Computed values

Compound  Space group  Functional  Remark  ΔE_f [eV atom⁻¹]
K3SbS2Se2  Fmm2  WC  doubtful: it includes the strain energy of another functional's geometry  -0.87
In6Bi2SbTe2Se  Cm, monoclinic  r2SCAN meta-GGA  -  -0.25
Al8N5P3  P3m1  r2SCAN meta-GGA  -  -0.97
LaAg2Al2 intermetallic  I4/mmm, tetragonal  HSE06 hybrid DFT  doubtful: it includes the strain energy of another functional's geometry  -0.39